Computed values

Crystal & System & Theory & Remark & Calculated mean energy of the second-lowest minority-spin Ge p level in the gap (above the valence band edge) [eV] & Calculated bottom of the second-lowest minority-spin Ge p level in the gap (above the valence band edge) [eV] & Calculated top of the second-lowest minority-spin Ge p level in the gap (above the valence band edge) [eV] & Filling of the second-lowest minority-spin Ge p level in the gap [%] & Share on Ge of the second-lowest minority-spin Ge p level in the gap [%] \\
\hline
cubic BN (F-43m) with Ge at 3.12% of the N positions and a dopant density of 2.7 × 10²¹ /cm³ & without spin-orbit coupling, r2SCAN cell size and shape kept as before doping, periodically spaced neutral dopants, local point group 3m & DFT-r2SCAN & not checked against measurements; another form is close in energy, and other methods may prefer it & 2.99 & 2.70 & 3.22 & 0.0 & 36 \\